{"formula": "low-density a-InGaZnO₄ model with ρ = 5.24 g·cm⁻³", "case": "Zn atom (bonded to 4 O; 3.26 Å from the defect) at interstitial H (charge -1; as H on metal; nearest metals In at 1.7 Å, Ga at 2.7 Å, Zn at 3.0 Å, Zn at 3.3 Å and Ga at 3.5 Å)", "xc": "HSE06 on r2SCAN geometries", "remark": "such values missed their lab check; a learned potential made the glass; usually not the lowest form at this charge", "zinc-67 quadrupolar coupling C_Q [MHz]": 20.8}